Computed values

compound  system  method  remark  result
NH2/H-terminated AlN(10-10) (one NH2 per surface Al, one H per surface N)  reaction N-AlMe2* + H → N-AlMe(CH2)* + H2 (hydrogen abstraction by a radical; following N-H* + AlMe3 → N-AlMe2* + CH4; the grafted Al is bonded to one N and one NH2 of the surface), simulation cell of area 0.93 nm²  r2SCAN+rVV10  -  H-H distance at the transition state (a bond that the reaction forms) 0.96 Å; saddle-point distance R(C···H) of the bond broken in the reaction 1.33 angstrom; lower bound on the imaginary frequency of the transition state 1007 cm-1
H-terminated Si0.5Ge0.5(001)-(2×1) at the in-plane lattice parameter of Si (−2.0% strain)  reaction H* + H* → H2(g) (recombinative desorption) at the two atoms of one dimer (Si-H and Si-H), surface supercell of 2.36 nm²  r2SCAN+rVV10  one random arrangement of the alloy  R(H-H) in the transition-state geometry, new bond 0.97 angstrom; R(Si-H) in the transition-state geometry, shorter of the two bonds broken 1.68 angstrom; TS bond length of the longer of the two Si–H bonds that are cleaved 2.10 angstrom; lower bound on the imaginary frequency of the transition state 891 cm-1
otherwise clean Si(001)-2×1, with one Sn atom in the nearest like top site that isn't bonded to the site  reaction H* + H* → H2(g) (recombinative desorption) at neighbouring atoms of two dimers in one row (Si-H and Si-H), 2.36 nm² cell  r2SCAN+rVV10  a bare dimer is flat rather than buckled in some state  R(H-H) in the transition-state geometry, new bond 0.81 angstrom; R(Si-H) in the transition-state geometry, shorter of the two bonds broken 2.21 angstrom; TS bond length of the longer of the two Si–H bonds that are cleaved 2.21 angstrom; lower bound on the imaginary frequency of the transition state 245 cm-1
hydroxylated (101) surface of α-cristobalite SiO2, 4.9 OH nm⁻², all single silanols  reaction O-SiMe2(NMe2)* + H → O-SiMe(NMe2)(CH2)* + H2 (hydrogen abstraction by a radical; following O-H* + SiMe2(NMe2)2 → O-SiMe2(NMe2)* + HNMe2; the grafted Si is bonded to one O of the surface), surface supercell of 1.63 nm²  r2SCAN+rVV10  -  R(H-H) in the transition-state geometry, new bond 0.93 angstrom; R(C-H) in the transition-state geometry, bond broken 1.36 angstrom; lower bound on the imaginary frequency of the transition state 1171 cm-1
H-terminated Si0.75Ge0.25(001)-(2×1) at the in-plane lattice parameter of Si (−1.0% strain)  reaction H* + H* → H2(g) (recombinative desorption) at the two atoms of one dimer (Si-H and Ge-H), surface supercell of 2.36 nm²  r2SCAN+rVV10  one random arrangement of the alloy; other bonds change too; the surface rearranged as it relaxed  R(H-H) in the transition-state geometry, new bond 1.01 angstrom; R(Si-H) in the transition-state geometry, bond broken 1.65 angstrom; R(Ge-H) in the transition-state geometry, bond broken 2.12 angstrom; lower bound on the imaginary frequency of the transition state 919 cm-1
Si(110), with one H on each top Si atom  reaction Si-H* + Si2H6 → Si-SiH2(SiH3)* + H2, 1.25 nm² cell  r2SCAN+rVV10  -  H-H separation at the saddle point (bond formed in the reaction) 1.12 angstrom; Si-Si separation at the saddle point (bond formed in the reaction) 2.73 angstrom; Si-H interatomic distance at the TS geometry (shorter of two bonds broken in the reaction) 1.70 angstrom; silicon–hydrogen distance in the transition state for the longer of the two such bonds broken in the reaction 1.90 angstrom; lower bound on the imaginary frequency of the transition state 1442 cm-1
otherwise clean Si(001)-2×1 having one Ga atom as dimer partner of the first atom  reaction H* + H* → H2(g) (recombinative desorption) at neighbouring atoms of two dimers in one row (Si-H and Si-H), surface supercell of 2.36 nm²  r2SCAN+rVV10  a bare dimer is flat rather than buckled in some state  R(H-H) in the transition-state geometry, new bond 0.81 angstrom; R(Si-H) in the transition-state geometry, shorter of the two bonds broken 2.21 angstrom; TS bond length of the longer of the two Si–H bonds that are cleaved 2.24 angstrom; lower bound on the imaginary frequency of the transition state 248 cm-1
otherwise clean Ge(001)-2×1, with one Sn atom as the first atom's partner in its dimer  reaction H* + H* → H2(g) (recombinative desorption) at neighbouring atoms of two dimers in one row (Ge-H and Ge-H), 2.56 nm² cell  r2SCAN+rVV10  -  R(H-H) in the transition-state geometry, new bond 1.07 angstrom; R(Ge-H) in the transition-state geometry, shorter of the two bonds broken 1.81 angstrom; TS bond length of the longer of the two Ge–H bonds that are cleaved 1.83 angstrom; lower bound on the imaginary frequency of the transition state 1058 cm-1
Si(001)-(2×1):H with a single C atom directly beneath the reaction site  reaction H* + H* → H2(g) (recombinative desorption) at neighbouring atoms of two dimers in one row (Si-H and Si-H), surface supercell of 2.36 nm²  r2SCAN+rVV10  -  R(H-H) in the transition-state geometry, new bond 0.99 angstrom; R(Si-H) in the transition-state geometry, shorter of the two bonds broken 1.92 angstrom; TS bond length of the longer of the two Si–H bonds that are cleaved 1.96 angstrom; lower bound on the imaginary frequency of the transition state 791 cm-1
H-covered GaN(0001), with one Si atom in the nearest like top site that isn't bonded to the site  reaction H* + H* → H2(g) (recombinative desorption) at two neighbouring top atoms (Ga-H and Ga-H), three out of four top-layer atoms carry H, 1.05 nm² simulation cell  r2SCAN+rVV10  -  R(H-H) in the transition-state geometry, new bond 0.81 angstrom; R(Ga-H) in the transition-state geometry, shorter of the two bonds broken 1.98 angstrom; TS bond length of the longer of the two Ga–H bonds that are cleaved 2.35 angstrom; lower bound on the imaginary frequency of the transition state 215 cm-1
hydrogen-terminated Ge(001)-2×1 surface, in-plane strain −3.0% (positive = tensile)  reaction H* + H* → H2(g) (recombinative desorption; both atoms leave one Ge atom) with both atoms from the first of two neighbouring top atoms that aren't dimerised (GeH-H and GeH-H), surface supercell of 2.41 nm²  r2SCAN+rVV10  -  R(H-H) in the transition-state geometry, new bond 1.26 angstrom; R(Ge-H) in the transition-state geometry, shorter of the two bonds broken 1.59 angstrom; TS bond length of the longer of the two Ge–H bonds that are cleaved 1.71 angstrom; lower bound on the imaginary frequency of the transition state 1114 cm-1